Calculated properties

r2SCAN ΔSCF run on wurtzite AlN (P63mc), Be on Al's site next to a vacancy of N, charge 0, atom: Be with 3 N at 1.71 Å, part of the defect (remark: such values missed their lab check, which had only other elements; functionals differ on Be's initial-state shifts) finished: initial-state contribution to the Be 1s core-level shift relative to substitutional Be on the Al site in charge state -1 = 0.50 eV, Be 1s XPS shift due to final-state effects (referenced to beryllium substituting for aluminum in the -1 charge state) = 0.19 eV
r2SCAN ΔSCF run on wurtzite BeO (P63mc), F_O defect, charge -1, atom: Be with 3 O at 1.65 to 1.67 Å and 3 Be at 2.06 to 2.17 Å, 2.8 Å from the defect (remark: such values missed their lab check, which had only other elements; functionals differ on Be's initial-state shifts) finished: Be 1s BE shift due to initial-state effects, relative to the perfect lattice = -1.42 eV, screening contribution to the Be 1s binding-energy shift with respect to the pristine crystal = -0.72 eV